HfSSe [P63mc], +1.5% uniaxial strain along [1-100], other dimensions held
functional: GW (G0W0@r2SCAN)
computed smallest direct gap: 2.593 eV

monoclinic VNbO4 [No. 11], shear strain of +2.25% between the [001] and [100] directions
functional: PBEsol
net magnetic moment: 0.33 μB per atom

tetragonal La2Pd4CuGa3 [No. 115]
functional: PET-OMat-S (machine-learned potential)
lowest optical phonon at the zone centre (negative if imaginary): 33.27 cm⁻¹

monoclinic Cs2BaCd2S4 [No. 12]
functional: r2SCAN
formation energy: -1.40 eV per atom

D03 triiron silicide, under uniaxial strain of -4.5% in the [111] direction
functional: HSE06
computed band gap: 0.00 eV
experimental value: unstrained Fe3Si (Fm-3m): band gap 0 eV (metallic, no gap)

monoclinic stannic fluoride (SnF4) [No. 15], external pressure of 2 GPa
functional: mBJ
computed smallest direct gap: 5.571 eV

orthorhombic Y4PtGa3 [No. 44], external pressure of 2 GPa
functional: HSE06
density of states within about 0.2 eV of the Fermi level: 0.445 states/eV per atom

orthorhombic ordered EuMg0.25Zn0.75Ge [No. 44]
functional: SevenNet-0 (machine-learned potential)
remark: without LO-TO splitting
highest zone-center phonon frequency: 261 cm⁻¹

orthorhombic ordered Hf0.5Ti0.5NiSi [No. 38], biaxially strained by +1.5% in the (001) plane
functional: r2SCAN
density of states within about 0.2 eV of the Fermi level: 0.554 states/eV per atom
energy relative to the unstrained cell: 4.074 meV/atom
mean in-plane stress, positive in tension: 3.054 GPa

Zr2TaNbGe2 [Immm], -1.2% biaxial strain in the (001) plane
functional: PBEsol
energy relative to the unstrained cell: 5.959 meV/atom
mean in-plane stress, positive in tension: -4.361 GPa

rhombohedral Ta2W3 [No. 166], under uniaxial strain of -4.5% in the [0001] direction
functional: vdW-DF-cx
volume: 16.2 Å³ per atom

trigonal Li2ThBi2 [No. 164]
functional: DD-r2SCANH
computed smallest direct gap: 1.517 eV

hexagonal Ag2PbSnO4 [No. 187], external pressure of 3 GPa
functional: r2SCAN
computed smallest direct gap: 0.718 eV

KScTe2 [P63/mmc]
functional: r2SCAN
elastic constant C13: 18.50 GPa
elastic constant C33: 57.87 GPa
elastic constant C44: 19.33 GPa
Poisson's ratio (Hill average): 0.248
longitudinal speed of sound in a polycrystal: 3.723 km/s
transverse speed of sound in a polycrystal: 2.156 km/s

triclinic ordered Ir2Te1.25S1.75 [No. 1], biaxially strained by -2.4% in the (001) plane
functional: PBE0-1/3
computed band gap: 1.65 eV

tetragonal Rh4Co2In2BC [No. 139]
functional: PBEsol
remark: without LO-TO splitting
highest zone-center phonon frequency: 717 cm⁻¹

monoclinic Hf8Co4SnSb3 [No. 8]
functional: PBEsol
formation energy: -0.49 eV per atom

trigonal ordered Cd0.75Zn0.25S0.75Te0.25 [No. 156], under uniaxial strain of -2% in the [11-20] direction
functional: CAM-B3LYP
computed band gap: 3.03 eV

BaYCu2Sn2 [P-3m1]
functional: HSE12s
computed band gap: 0.00 eV

HfPt3Se6Te2 [P3m1]
functional: r2SCAN+rVV10
density of states within about 0.4 eV of the Fermi level: 0.261 states/eV per atom

tetragonal Tl2MnSnTe4 [No. 121]
functional: PBEsol
net magnetic moment: 0.00 μB per atom

cubic PdCu4In [No. 216]
functional: MACE-MPA-0 (machine-learned potential)
longitudinal speed of sound in a polycrystal: 4.200 km/s
transverse speed of sound in a polycrystal: 2.032 km/s
elastic Debye temperature: 282.0 K

triclinic IAtCl2 [No. 2]
functional: HSE06+D3(BJ)
lowest optical phonon at the zone centre (negative if imaginary): 34.35 cm⁻¹

rutile tin(IV) oxide
functional: HSE06
lattice constant a: 4.755 Å
lattice constant c: 3.188 Å
density: 6.942 g/cm³
mean distance to the nearest neighbour: 2.059 Å
shortest distance from Sn to its first shell of neighbours: 2.059 Å
longest distance from Sn to its first shell of neighbours: 2.060 Å
experimental value: a = 4.73, c = 3.18 Å (cassiterite), density 7 g/cm³ (288 to 298 K)